First-principles data

optB86b-vdW predicts that a (110)-cut slab of BeSnSb$_2$ (thickness t ≈ 11 Å (ordered-cell indices), Bi substitution at the outermost Sb sites) has a DOS within ~0.2 eV of E$_F$ of 0.092 states/eV per atom.

SevenNet-l3i5+D3(BJ) (machine-learned potential) predicts that orthorhombic Na$_3$Ca$_2$TaO$_6$ [Fddd] has an E$_{form}$ of -2.6 eV per atom.

r²SCAN+D3(BJ) predicts that a P dopant on a S site (site 4 of 7) in trigonal NbW$_3$S$_7$Te [P3m1] (1-in-21 replacement) has a length of lattice vector a of 3.258 angstrom, a cell length c of 24.86 angstrom, a mean distance between the dopant and its 3 nearest neighbours of 2.424 angstrom and a relative change in mean atomic volume of -0.367 %.

r²SCAN+rVV10 gives the neutral S self-interstitial in tetragonal FeIn$_2$S$_4$ [I-42m] (35 atoms per supercell) a total spin magnetic moment of the cell of 20 μB and a maximum spin magnetic moment on a single atom of 3.378 μB.

HSE06 hybrid DFT predicts that tetragonal Sr$_2$YCu$_3$O$_6$ [P4/mmm] has a computed electronic band gap of 0.0 eV.

HISS predicts that tetragonal Nb$_4$W$_5$ [I4/mmm] has a DOS within ~0.2 eV of E$_F$ of 0.536 states/eV per atom.

r2SCAN meta-GGA predicts that Co2NiAgAl4 [Cmmm] has a length of lattice vector a of 6.015 angstrom, a b of 12.00 angstrom, a cell length c of 2.786 angstrom, a density of 6.478 g/cm³, an average nearest-neighbor distance of 2.509 angstrom and a minimum nearest-neighbour distance of 2.469 angstrom.

DFT (PBEsol) predicts that a neutral Mo monovacancy in tetragonal TaTiMo$_2$Al$_{12}$ [I4/mmm] (32 atoms per supercell) has a DOS within ~0.4 eV of E$_F$ of 0.307 states/eV per atom.

PET-OMAD-S (machine-learned potential) gives monoclinic CuIn$_2$Sb$_2$ [P2$_1$/c] a softest optical mode frequency at q = 0 (negative if unstable) of 34.48 cm^-1.

r²SCAN+D3(BJ)+SOC gives a 2D form of monoclinic In$_2$Ga$_4$Te$_5$Se [Cm] (1 layer thick) a m$_h$* (harmonic average over directions) of 0.324 m_e.

HSE06 hybrid DFT predicts that rhombohedral GaP [R-3m] has a computed direct gap E$_g$,dir of 1.980 eV. In the lab, GaP (F-43m) shows a smallest direct gap of 2.9 eV (0 K).

r²SCAN+D3(BJ) gives an As dopant on a Mo site in 3R-MoS$_2$ [R3m] (1-in-16 replacement) a substitutional energy of 5.6 eV.